Simulation summary

Q: What does r²SCAN give for CsO<sub>8</sub>Re<sub>2</sub>V [P-3m1]?
A: The maximum local spin moment is 2.300 μ_B.

Q: What does PBEsol give for Li2MnO2 [P-3m1] (+1.5% uniaxial strain along [0001])?
A: The maximum local spin moment is 4.419 μ_B, the strain energy is 0.737 meV atom⁻¹ and the uniaxial tensile stress (negative in compression) is 2.066 GPa.

Measurements on MnS (α, Fm-3m) find an ordered moment of 5 μB (for Mn, 4.2 K).
Task: estimate the r²SCAN result for manganese monosulfide [P6<sub>3</sub>/mmc].
Answer: maximum local spin moment 3.893 μ_B

Q: What does PBE give for ordered Zr<sub>0.25</sub>Ti<sub>0.75</sub>Co [P4/mmm]?
A: The maximum local spin moment is 0.920 μ_B.

Task: estimate the PBE+U result for Cu<sub>2</sub>MnO<sub>4</sub>Si [Pc].
Answer: maximum local spin moment 4.570 μ_B

Task: estimate the PBE+D3 result for Ce₂Cl₃Br₃ [No. 6].
Answer: maximum local spin moment 0.953 μ_B

Task: estimate the PBE+U result for CoF<sub>2</sub>NbO<sub>2</sub> [C2/c].
Answer: maximum local spin moment 2.220 μ_B

Task: estimate the PBE+U result for Cs<sub>2</sub>F<sub>6</sub>InNi [Fm-3m].
Answer: maximum local spin moment 1.790 μ_B